At the DFT (r2SCAN) level, Cd1 Mg1 Se2 [P3m1] shows a fixed-lattice dE_VBM/dT at 300 K of 0.32 meV/K, a ZPR_v at fixed lattice constants of 53 meV and a valence band edge shift at 300 K (fixed lattice) of 127 meV.
According to DFT (r2SCAN), Co1 Ir3 Y2 [R-3m] has a formation energy per atom of -0.74 eV atom⁻¹.
According to DFT (r2SCAN), LaYCu2O4 [P-3m1] has a convex hull distance ΔE_hull of 55 meV atom⁻¹, an atomisation energy per atom of 5.91 eV atom⁻¹ and a D_calc of 5.20 g/cm³.
At the DFT (r2SCAN) level, As1 Mn1 V1 [P4/nmm] (remark: without LO-TO splitting) shows a highest Γ-point phonon frequency of 320 cm-1.
According to r2SCAN+rVV10, tellurium trioxide [C2/m] has an avg. on-site spring constant k of Te of 719 N/m and an avg. on-site spring constant k of O of 257 N/m.
At the r2SCAN+rVV10 level, In2S5 [Cc] shows a total-energy difference E(nonpolar reference) − E(polar) of 122 meV atom⁻¹.
At the r2SCAN+SOC level, electrons in HgC4N3H5Cl2 [P21/m] shows a Seebeck coefficient S at T = 600 K and doping concentration 1e+18 cm⁻³ of -606 μV K⁻¹, a Seebeck coefficient S at T = 600 K and doping concentration 1e+19 cm⁻³ of -409 μV K⁻¹, a Seebeck coefficient S at T = 600 K and doping concentration 1e+20 cm⁻³ of -220 μV K⁻¹ and a Seebeck coefficient S at T = 600 K and doping concentration 1e+21 cm⁻³ of -80 μV K⁻¹.
At the HSE06+SOC level, As4 Hg1 Mg1 Sn2 [I-4] shows an intrinsic Seebeck coefficient along the a axis at 300 K of -565 μV K⁻¹, an intrinsic Seebeck coefficient along the a axis at 600 K of -274 μV K⁻¹, an intrinsic Seebeck coefficient along the a axis at 900 K of -178 μV K⁻¹, an intrinsic Seebeck coefficient along the c axis at 300 K of -548 μV K⁻¹, an intrinsic Seebeck coefficient along the c axis at 600 K of -264 μV K⁻¹ and an intrinsic Seebeck coefficient along the c axis at 900 K of -167 μV K⁻¹.